Calculated properties

Q: What does r2SCAN meta-GGA give for PtNi3Fe2 [P4/mmm]?
A: The cell volume per atom is 12 Å3/atom.

Task: estimate the DD-r2SCANH result for ordered Ge0.5Si2.5N4 [F-43m].
Answer: calculated minimum direct band gap 5.502 eV

Q: What does r2SCAN+rVV10 give for Zn3Pt3Zr2Hf [Amm2]?
A: The density of states within about 0.2 eV of the Fermi energy is 0.561 states/eV per atom.

Q: What does r2SCAN+rVV10 give for Sb4S3SeTe2 [R3m]?
A: The formation energy per atom is -0.2 eV per atom.

Q: What does CHGNet 0.3.0 (machine-learned potential) give for In2PbBr2I2 [C2/m] (+1.6% biaxial strain in the (100) plane)?
A: The energy difference ΔE with respect to the unstrained lattice is 0.604 meV/atom and the average of the two in-plane principal stresses (tension taken as positive) is 0.145 GPa.

Task: estimate the HSE06 hybrid DFT result for ordered MgSe0.5Te0.5 [I-42d] (-2.4% (001) biaxial strain).
Answer: calculated band gap 3.3 eV

Q: What does PET-OMat-S (machine-learned potential) give for Sr4GeSeI2 [P2/m]?
A: The shear modulus (VRH average) is 12.74 GPa, the Hill-averaged Young's modulus is 32.13 GPa, the polycrystalline Poisson's ratio ν (Hill average) is 0.260, the longitudinal wave speed cL in a polycrystal is 3.064 km s⁻¹, the isotropic aggregate VS is 1.744 km s⁻¹ and the elastic-constant Debye temperature TD is 172.5 K.

Task: estimate the r2SCAN meta-GGA result for GeSi6C [R3m] (external pressure of 5 GPa).
Answer: ΔV/V -4.378 %

Q: What does HSE06 hybrid DFT give for tantalum pentoxide (Ta2O5) [Cmmm]?
A: The formation energy per atom is -2.9 eV per atom.
Experimentally, Ta2O5 (phase not stated) has a formation enthalpy of -489 kcal/mol (298 K).

Task: estimate the HSE06 hybrid DFT result for HfBi2CaO6 [R3].
Answer: lowest zone-centre optic mode frequency (negative when imaginary) 73.59 1/cm

Q: What does r2SCAN+D3(BJ) give for tetraarsenic pentasulfide (As4S5) [P21] (at the lattice parameters of P4S5)?
A: The mean nearest-neighbor separation is 2.244 angstrom and the d_avg (As site to first-shell neighbours) is 2.362 angstrom.

Task: estimate the rVV10 result for PtSnTaS6 [Cm].
Answer: calculated band gap 0.0 eV

Task: estimate the DFT (PBEsol) result for HgAu2GeS2Te2 [C2] (at the lattice parameters of Ag2HgGeS2Te2) (remark: without LO-TO splitting).
Answer: ω_max(Γ) 314 1/cm

Task: estimate the r2SCAN+SOC result for La6As2SbBi3 [C2/m] (external pressure of 6 GPa).
Answer: density of states within about 0.4 eV of the Fermi energy 0.188 states/eV per atom

Task: estimate the DFT (PBEsol) result for CaAl2Ge2O8 [P-3].
Answer: εs 8

Q: What does r2SCAN+D3(BJ) give for ordered GaAs0.8Sb0.2 [Imm2]?
A: The electron band mass is 0.05 m0.